First-principles data

Compound & Space group & System & Functional & Vacuum work function [eV] \\
\hline
Zr$_{8}$N$_{5}$ & C2/m & (100) slab & r²SCAN & 4.56 \\
La$_{5}$Ge$_{3}$ & P6$_{3}$/mcm & (10-12) slab & r²SCAN & 2.92 \\